Within rev-vdW-DF2, the reaction Zr(N(CH3)2)3(Cp)* → Zr(N(CH3)2)2(Cp)* + N(CH3)2* on Si-terminated ZrSi2(021) (axes c < a < b) is found to have a Zr-N distance in the transition state (breaking bond) of 3.18 Å, a magnitude of the transition state's imaginary frequency (rigid slab) of 40 cm-1, a net Bader charge on the adsorbate in the transition state of -0.15 e and a zero-point correction to the forward barrier of 0.00 eV.